Calculated properties

Ti6CoS2 in P-62m, (10-10)-oriented surface, t_film = 17.3 Å by r²SCAN (remark: doubtful) → E_surf 1.38 J m⁻²
Hf3Zr2Se6Te4 in P3m1, neutral Se vacancy (site 1 of 6), 45-atom cell by r2SCAN+D3(BJ) → N(E) within ~0.4 eV of EF 0.316 states/eV per atom